Calculated properties

At the PET-OMat-S (machine-learned potential) level, Ni6PtGe4 (P3m1) (+4.5% shear strain between [11-20] and [0001]) shows a ΔE vs. the undeformed cell of 2.217 meV/atom and a stress in shear of 1.226 GPa.
At the SevenNet-0 (machine-learned potential) level, HfFe2Al (#225) (+1% [110] uniaxial strain) shows a ΔE vs. the undeformed cell of 0.725 meV/atom and a σ_uniaxial (tensile > 0) of 1.613 GPa.
At the PBEsol level, TiAu4 (I4/m) (-1% biaxial strain in the (001) plane) shows a ΔE vs. the undeformed cell of 1.221 meV/atom and a half-trace of the in-plane stress tensor (compression negative) of -0.950 GPa.
At the Stillinger-Weber (force field) level, Hg4Se3Te (#160) ((0001) in-plane biaxial strain of +2%) shows a ΔE vs. the undeformed cell of 5.625 meV/atom and a half-trace of the in-plane stress tensor (compression negative) of 1.521 GPa.
According to PET-MAD-S 1.6 (machine-learned potential), Be2HgZnTeSe3 (#8) ((001) in-plane biaxial strain of -0.8%) has a ΔE vs. the undeformed cell of 1.020 meV/atom and a half-trace of the in-plane stress tensor (compression negative) of -0.871 GPa.
According to SevenNet-l3i5 (machine-learned potential), Hf4ZrSnN8 (#38) (+2.4% [010] uniaxial strain) has a ΔE vs. the undeformed cell of 9.119 meV/atom and a σ_uniaxial (tensile > 0) of 9.854 GPa.
According to PBEsol, In2Al6AsPSb6 (#8) (under biaxial strain of -4.5% in the (001) plane, other dimensions fixed) (remark: doubtful: two programs disagree under PBEsol) has a ΔE vs. the undeformed cell of 52.37 meV/atom.
According to PET-MAD-S 1.6 (machine-learned potential), Pb2Hf7O16 (#148) (shear strain of +5.4% between the [1-100] and [0001] directions) has a ΔE vs. the undeformed cell of 10.64 meV/atom and a stress in shear of 4.991 GPa.
According to MACE-MPA-0 (machine-learned potential), high-temperature hexagonal barium aluminum oxide ((0001) in-plane biaxial strain of +1.2%) has a ΔE vs. the undeformed cell of 2.480 meV/atom and a half-trace of the in-plane stress tensor (compression negative) of 2.104 GPa.
According to r2SCAN, cubic strontium tin oxide (#221) ((111) in-plane biaxial strain of -1.5%) has a ΔE vs. the undeformed cell of 6.569 meV/atom and a half-trace of the in-plane stress tensor (compression negative) of -4.982 GPa.
According to MACE-MPA-0 (machine-learned potential), LiSb3O4Br2 (#38) ((100) in-plane biaxial strain of +2%) has a ΔE vs. the undeformed cell of 4.239 meV/atom and a half-trace of the in-plane stress tensor (compression negative) of 1.730 GPa.
At the r2SCAN level, In3GaTeS3 (#6) ((001) in-plane biaxial strain of -0.5%) shows a ΔE vs. the undeformed cell of 0.262 meV/atom and a half-trace of the in-plane stress tensor (compression negative) of -0.243 GPa.
At the CHGNet 0.3.0 (machine-learned potential) level, Hf3Fe (Cmcm) (+3% biaxial strain in the (001) plane) (remark: doubtful: it relaxed to a cell whose proportions differ from the given one's by over 8%) shows a ΔE vs. the undeformed cell of 7.976 meV/atom and a half-trace of the in-plane stress tensor (compression negative) of 2.437 GPa.
At the PET-MAD-S 1.6 (machine-learned potential) level, Ti3MoSi4 (#47) ((001) in-plane biaxial strain of +3%) shows a ΔE vs. the undeformed cell of 14.32 meV/atom and a half-trace of the in-plane stress tensor (compression negative) of 5.063 GPa.
At the CHGNet 0.3.0 (machine-learned potential) level, Ag3Cd2AsO6 (C2/m) (+3.6% shear strain between [010] and [100]) shows a ΔE vs. the undeformed cell of 1.472 meV/atom and a stress in shear of 0.884 GPa.
According to PET-OMat-S (machine-learned potential), Sc5Co (#12) ((001) in-plane biaxial strain of -0.5%) has a ΔE vs. the undeformed cell of 0.385 meV/atom and a half-trace of the in-plane stress tensor (compression negative) of -0.581 GPa.
According to MACE-MPA-0 (machine-learned potential), Ga3Al5P7As (#160) (under biaxial strain of +1.5% in the (0001) plane, other dimensions fixed) has a ΔE vs. the undeformed cell of 6.238 meV/atom and a half-trace of the in-plane stress tensor (compression negative) of 3.066 GPa.
According to HSE06, monoclinic Ba2BiTaO6 (ε = -4.5% along [010], all other strain components zero) (remark: doubtful: two programs disagree under PBEsol) has a ΔE vs. the undeformed cell of 24.65 meV/atom.
At the SevenNet-l3i5 (machine-learned potential) level, TiCo6Al6 (#71) (under biaxial strain of +2% in the (001) plane, other dimensions fixed) shows a ΔE vs. the undeformed cell of 10.66 meV/atom and a half-trace of the in-plane stress tensor (compression negative) of 6.311 GPa.
At the SCAN+rVV10 level, Al6N2P3As (#156) (under biaxial strain of +2% in the (0001) plane, other dimensions fixed) shows a ΔE vs. the undeformed cell of 9.981 meV/atom and a half-trace of the in-plane stress tensor (compression negative) of 4.433 GPa.
According to rigid-ion Morse (force field), Zr3GeO8 (#121) (shear strain of +2.4% between the [001] and [110] directions) has a ΔE vs. the undeformed cell of -1.807 meV/atom and a stress in shear of -1.447 GPa.
According to rev-vdW-DF2, Sn2S3Se (#2) ((001) in-plane biaxial strain of -2.4%) has a ΔE vs. the undeformed cell of 6.996 meV/atom and a half-trace of the in-plane stress tensor (compression negative) of -1.949 GPa.
According to EAM (force field), Ti2CuAl (Pmmm) (+3% biaxial strain in the (001) plane, other dimensions held) (remark: doubtful: it relaxed to a cell whose proportions differ from the given one's by over 8%) has a ΔE vs. the undeformed cell of 17.95 meV/atom and a half-trace of the in-plane stress tensor (compression negative) of 5.199 GPa.
According to PET-OMat-S (machine-learned potential), Y2Cr2C3 (#12) ((001) in-plane biaxial strain of +1%) has a ΔE vs. the undeformed cell of 2.192 meV/atom and a half-trace of the in-plane stress tensor (compression negative) of 2.492 GPa.